(10-10)-oriented Sn6AuCo surface (space group R-3), 9.1 Å film
functional: HSE
remark: doubtful: the cells may differ in a second way, such as a distortion that only some of them made, so their differences needn't come from the stated change
vacuum work function: 4.1 eV

(100)-oriented Ga2PdLaSi surface (space group Imm2), 6.3 Å film
functional: r²SCAN+SOC
vacuum work function: 3.9 eV

(110)-oriented L21 SnPd2Mn surface, 6.7 Å film
functional: r²SCAN+rVV10
vacuum work function: 4.6 eV

(010)-oriented Zn2Ir3Y3Mg surface (space group Amm2), 18.3 Å film
functional: SG4
vacuum work function: 2.8 eV

(001)-oriented GaY2Te surface (space group Cmcm), 4.1 Å film
functional: HISS
vacuum work function: 2.8 eV

PtCuGa4 (space group P4/mmm), (101) surface, 10.1 Å film
functional: r²SCAN+SOC
vacuum work function: 4.3 eV

(11-20)-oriented NbTaHf surface (space group P3m1), 9.4 Å film
functional: GGA-PBEsol
vacuum work function: 4.6 eV

(0001)-oriented CuAg4S2 surface (space group R-3m), 14.2 Å film
functional: BEEF-vdW
vacuum work function: 4.8 eV

(010)-oriented BiPd2Sr surface (space group Pna21), 9.7 Å film
functional: WC
vacuum work function: 3.2 eV

Ni6CoHf2, slab cut parallel to the (001) plane, about 12 Å thick (on the ordered crystal's own axes), with Pt for the outermost Ni
functional: HSE
remark: doubtful
vacuum work function: 5.2 eV

InBi (space group Pmmn), (010) surface, 14.1 Å film
functional: GGA-PBEsol
vacuum work function: 4.0 eV

(100)-oriented Ni2SmSb2 surface (space group P4/nmm), 4.4 Å film
functional: GGA-PBEsol
remark: not the ground state
vacuum work function: 4.1 eV

(001)-oriented Ni2B surface (space group Pnma), 6.2 Å film
functional: MS1
vacuum work function: 4.8 eV

(110)-oriented Zn4Cu5Ag surface (space group P4/mmm), 6.2 Å film
functional: GGA-PBEsol
remark: doubtful: the cells may differ in a second way, such as a distortion that only some of them made, so their differences needn't come from the stated change
vacuum work function: 4.7 eV

ScRhAs (space group P-62m), (10-10) surface, 5.7 Å film
functional: r²SCAN+SOC
vacuum work function: 3.6 eV

CoTeS, Se_S center in a sheet, 1 in 12
functional: r²SCAN-L
remark: doubtful
vacuum work function: 4.5 eV

SrFe2NAs (space group Cmcm), (100) surface, 3.9 Å film
functional: r²SCAN
vacuum work function: 3.2 eV

(110)-oriented Pt4Rh4V surface (space group I4/mmm), 17.3 Å film
functional: EV93
vacuum work function: 4.5 eV

(100)-oriented Sc2KRbAs2O surface (space group I4mm), 6.5 Å film
functional: r²SCAN
vacuum work function: 3.0 eV

Sn5BiSe6 (space group C2/m), (010) surface, 18.6 Å film
functional: HSE12
vacuum work function: 3.7 eV

(001)-oriented Ni5Co6Fe surface (space group Immm), 15.5 Å film
functional: GGA-PBEsol
vacuum work function: 4.8 eV

(100)-oriented Pd2Nb5 surface (space group I4/mmm), 8.2 Å film
functional: GGA-PBEsol
vacuum work function: 4.0 eV

HfTaSe2Te2 (space group Cm), sheet, 1 layer
functional: DFT-LDA
remark: doubtful
vacuum work function: 4.6 eV

(111)-oriented In2Zr6N surface (space group Fm-3m), 10.3 Å film
functional: r²SCAN
vacuum work function: 4.1 eV

SrPt2SnAs (space group P21/m), (010) surface, 8.9 Å film
functional: r²SCAN
vacuum work function: 4.0 eV

(100)-oriented NbScSi surface (space group P4/nmm), 3.8 Å film
functional: GGA-PBEsol
vacuum work function: 3.4 eV

In2Ti3, slab cut parallel to the (10-11) plane, about 8 Å thick ({411} on the underlying cubic axes), with Al for the outermost In
functional: DFT-LDA
vacuum work function: 4.1 eV

Cr3V5, slab cut parallel to the (110) plane, about 8 Å thick
functional: DFT-LDA
vacuum work function: 4.6 eV

(001)-oriented MnCuSrTe3 surface (space group P21/m), 9.0 Å film
functional: r²SCAN+rVV10
vacuum work function: 5.2 eV

(110)-oriented GaNi2Ta surface (space group Fm-3m), 4.2 Å film
functional: r²SCAN
vacuum work function: 4.8 eV

(100)-oriented Sc2Te surface (space group C2/m), 22.5 Å film
functional: GGA-PBEsol
vacuum work function: 3.6 eV

(110)-oriented RhIrW2 surface (space group P4/mmm), 7.7 Å film
functional: GGA-PBEsol
vacuum work function: 4.8 eV